Within r²SCAN, tetragonal Y4Au3Zn (1 1 0) (P4/mmm) (10.1 Å film) is found to have a vacuum work function of 3.42 eV.

Within BLYP, neutral Va_Li in tetragonal RbLi2F3 (I4/mmm) (30-atom cell) is found to have a calculated largest energy gap near the Fermi level of 6.910 eV and a calculated electronic gap between occupied and empty levels of 0.000 eV.

Within r²SCAN, hexagonal La3CoGa3Sn2 (10-10) (P-62m) (19.2 Å film) is found to have an avg. NN distance r_NN of 2.731 Å, a slab thickness between the outermost nuclei of 17.58 Å and a separation of the closest pair of atoms of 2.507 Å.

The (10-10) surface of Ni2AgIn (P-3m1) (10.2 Å film) was studied in r²SCAN, where its electronic density of states near the Fermi level (within about 0.2 eV) equals 0.641 states/eV per atom.

Ti_Nb in hexagonal ZrNbRuC (P-6m2) (1 in 8) was studied in HSE, where its substitutional energy equals -0.46 eV.

Within GGA-PBEsol, rhombohedral RbTlI2 (R3m) is found to have a volume of 44.6 Å³ per atom.

rhombohedral LiLuTe2 (R-3m) was studied in HSE, where its volume equals 27.7 Å³ per atom.

Within HSE, neutral Va_Sb in orthorhombic ordered In0.75Al0.25As0.75Sb0.25 (Pmm2) (32-atom cell) is found to have a calculated largest energy gap near the Fermi level of 1.143 eV and a calculated electronic gap between occupied and empty levels of 0.000 eV.

Within optB86b-vdW+SOC, tetragonal MnAlSi (P4/nmm) is found to have an electronic density of states near the Fermi level (within about 0.2 eV) of 0.549 states/eV per atom, a maximum site-projected spin moment of 1.571 μB and a maximum absolute site-resolved orbital moment m_orb of 0.018 μB.

tetragonal YGeS (1 0 1) (P4/nmm) (13.7 Å film) was studied in GGA-PBEsol, where its surface energy equals 0.95 J m⁻².

trigonal ordered Hg0.25Zn0.75Se (11-20) (P3m1) (10.1 Å film) was studied in GGA-PBEsol, where its electron affinity (EA) equals 4.24 eV.

Within r²SCAN, tetragonal Ba3O2 (1 1 0) (I4_1md) (5.5 Å film) is found to have an avg. NN distance r_NN of 2.374 Å, a slab thickness between the outermost nuclei of 4.712 Å and a separation of the closest pair of atoms of 2.314 Å.